Computed values

When orthorhombic Y4GaTe3 (space group Cmmm) is calculated with r2SCAN+rVV10, the minimum Y–Ga interatomic distance is 2.86 angstrom and the minimum Y–Te interatomic distance is 3.06 angstrom.

When orthorhombic Y2MnNiAl4 (space group Amm2) is calculated with r2SCAN meta-GGA, the minimum Ni–Al interatomic distance is 2.49 angstrom, the minimum Mn–Al interatomic distance is 2.58 angstrom, the minimum Y–Ni interatomic distance is 2.86 angstrom and the minimum Y–Mn interatomic distance is 2.87 angstrom.